DFT results

* O8 Sn1 Ti1 Zr2 in C222, #21: HSE06 energy of mixing ΔE_mix (reference states: ZrTiO₄ and ZrSnO₄, both in space group I4̄m2) 0.426 meV/atom